Carbon vacancies in 4H-carborundum [P6₃mc] (4H polytype, quasi-cubic (k) C site, charge +2) was studied in HSE06 (partly with r²SCAN force constants) + T-matrix (remark: not checked against measurements; the defect's scattering is probably a little low; a weak resonance can come from the cell's size; from a small supercell, whose images affect the defect strongly; a lower structure may have been missed; this charge state may not be the stable one), where its resonant phonon-scattering frequency equals 4.8 THz.